At the DFT-PBEsol level, Mg4Au3Ga (P4/mmm) (remark: without LO-TO splitting) shows a highest zone-center phonon frequency of 283 cm⁻¹.

According to DFT-PBEsol, AuAgBiSe3 (P2_1/m) (remark: without LO-TO splitting) has a highest zone-center phonon frequency of 217 cm⁻¹.